First-principles data

Compound, System, Theory, Remark, Result
bare Mo(110), "band of the Mo-O stretch of O bonded to C and three Mo (mixed with the skeletal bend at Mo bonded to 10 Mo and O; the lower in wavenumber of 2 such; one mode per cell) at the reacting site before the step OMe* → H2C=O* + H* (earlier: OMe is adsorbed alone), 1.1 nm² cell", r2SCAN+rVV10, -, mean length of the stretching bonds 2.209 Å; Cartesian force constant between the bond's two atoms (along the bond) 4.3 eV/Å²; share of the named motion in the band 48 %
pristine Ru(0001), "band of the antisymmetric Ru-O stretch of O bonded to C and three Ru (mixed with the skeletal bend at Ru bonded to O and 9 Ru; 2 modes per cell) at the reacting site before the step OMe* → O* + CH3* (earlier: OMe is adsorbed alone), simulation cell of 1.0 nm²", rev-vdW-DF2, -, mean length of the stretching bonds 2.153 Å
Ge(111) slab with a single H atom adsorbed on every top-layer atom, "band of the antisymmetric N-C stretch of CH3 bonded to N (3 modes per cell) at the reacting site after the step Ge-H* + Hf(NMe2)4 → Ge-Hf(NMe2)3* + HNMe2, simulation cell of 1.2 nm²", r2SCAN+rVV10, the product may have lower forms, mean length of the stretching bonds 1.449 Å; Cartesian force constant between the bond's two atoms (along the bond) 20.4 eV/Å²
bare hexagonal La2O3(0001), "band of the La-O stretch of O bonded to Hf and two La (mixed with the Hf-Cl stretch of Cl bonded to Hf; one mode per cell) at the reacting site after the step HfCl4 → HfCl3* + Cl*, simulation cell of 1.2 nm²", DFT-PBEsol, "other bonds also changed, which the equation doesn't show; the product may have lower forms", mean length of the stretching bonds 2.532 Å
amorphous HfO2 with a surface OH density of 6.7 nm⁻², "band of the Hf-O stretch of OH bonded to Hf (mixed with the bend of OH bonded to Hf; 2 modes per cell) at the reacting site before the step O-H* + HfCl4 → O-HfCl3* + HCl, simulation cell of 1.2 nm²", DFT-PBEsol, "one small patch, and a learned potential made the glass", mean length of the stretching bonds 2.013 Å
pristine AlN(10-10), "band of the Si-N stretch of N bonded to three Al and Si (mixed with the symmetric Al-N stretch of N bonded to three Al and Si; skeletal bend at Al bonded to four N; one mode per cell) at the reacting site after the step SiMe3(NMe2) → SiMe3* + NMe2*, simulation cell of 0.9 nm²", r2SCAN+rVV10, the product may have lower forms, mean length of the stretching bonds 1.774 Å; Cartesian force constant between the bond's two atoms (along the bond) 13.9 eV/Å²; share of the named motion in the band 50 %
surface-hydroxylated α-Al2O3(0001) with bridge-bonded OH at an areal density of 15.3 nm⁻², "band of the O-H stretch of hydrogen-bonded OH bonded to two Al and Zn (the lower in wavenumber of 2 such; one mode per cell) at the reacting site after the step O-SiMe3* + ZnEt2 → O-ZnEt* + SiMe3Et (earlier: SiMe3(NMe2) binds at O-H and loses NMe2 as HNMe2), simulation cell of 1.4 nm²", r2SCAN+rVV10, the product may have lower forms, mean length of the stretching bonds 0.977 Å; Cartesian force constant between the bond's two atoms (along the bond) 42.1 eV/Å²; hydrogen-bond length from H to O 2.02 Å
"hydroxylated α-cristobalite SiO2(101) (single silanols, 4.9 OH/nm²)", "band of the Ru-O stretch of OH bonded to Ru (mixed with the Ru-O stretch of O bonded to Ru and Si; one mode per cell) at the reacting site after the step O-Ru(C5H5)* + H2O + H2O → O-Ru(OH)* + CpH + H2O (earlier: RuCp2 binds at O-H and loses Cp as CpH), simulation cell of 1.6 nm²", rev-vdW-DF2, the product may have lower forms, mean length of the stretching bonds 1.947 Å
pristine TiN(100), "band of the Mo-O stretch of O bonded to Mo and Ti (the higher in wavenumber of 2 such; one mode per cell) at the reacting site after the step MoO2Cl2 → MoO2Cl* + Cl*, simulation cell of 1.2 nm²", DFT-PBEsol, the product may have lower forms, mean length of the stretching bonds 1.789 Å
amorphous InGaZnO4 with a surface OH density of 6.9 nm⁻², "band of the O-H stretch of OH bonded to Ga (one mode per cell) at the reacting site after the step O-H* + SiMe3(NMe2) → O-SiMe3* + HNMe2, simulation cell of 1.2 nm²", r2SCAN+rVV10, "one small patch, and a learned potential made the glass; the product may have lower forms", mean length of the stretching bonds 0.963 Å; Cartesian force constant between the bond's two atoms (along the bond) 49.8 eV/Å²
(0001) face of beta-Si3N4 carrying 6.0 NH2 sites and 6.0 NH sites per nm², "band of the Si-N stretch of NH2 bonded to Hf and Si (one mode per cell) at the reacting site before the step N-Hf(NH2)(NEtMe)2* + NH3 → N-Hf(NH2)2(NEtMe)* + HNEtMe (earlier: Hf(NEtMe)4 binds at N-H and loses NEtMe as HNEtMe, then NH3 replaces the grafted group's NEtMe with NH2, releasing HNEtMe), simulation cell of 1.5 nm²", rev-vdW-DF2, -, mean length of the stretching bonds 1.770 Å
otherwise H-terminated Si(110), "band of the Si-H stretch of SiH2 bonded to Cl and Ge (the lower in wavenumber of 2 such; one mode per cell) at the reacting site after the step SiH2Cl2(g) → SiH2Cl* + Cl* (at two bonded surface atoms (bare Si and bare Ge)), simulation cell of 1.3 nm²", DFT-PBEsol, the product may have lower forms, mean length of the stretching bonds 1.499 Å
pristine Ir(111), "band of the Ir-H stretch of IrH bonded to 9 Ir (one mode per cell) at the reacting site before the step Br* + H* → HBr (earlier: HBr dissociates at a bond to H), simulation cell of 1.0 nm²", rev-vdW-DF2, -, mean length of the stretching bonds 1.607 Å
bare Cu(111), "band of the C-C stretch of CH bonded to two C and Ru (the lower in wavenumber of 2 such; one mode per cell) at the reacting site after the step RuCp2 → Ru(C5H5)* + C5H5*, 0.9 nm² cell", rev-vdW-DF2, the product may have lower forms, mean length of the stretching bonds 1.437 Å
"one-third dissociated H2S monolayer on zinc-blende ZnS(110) (one molecule per surface Zn, fragments SH and H)", "band of the S-H stretch of hydrogen-bonded SH2 bonded to Zn (the higher in wavenumber of 2 such; one mode per cell) at the reacting site after the step S-H* + SiMe3(NMe2) → S-SiMe3* + HNMe2, simulation cell of 1.2 nm²", DFT-PBEsol, the product may have lower forms, mean length of the stretching bonds 1.432 Å
bare Si0.5Ge0.5(001)-2×1, "band of the Si-C stretch of CH3 bonded to Si (mixed with the wag of SiH2 bonded to C and Si; one mode per cell) at the reacting site after the step SiH3CH3(g) → SiH2CH3* + H* (at the two atoms of one dimer (bare Si and bare Si)), simulation cell of 2.5 nm²", rev-vdW-DF2, the product may have lower forms, mean length of the stretching bonds 1.884 Å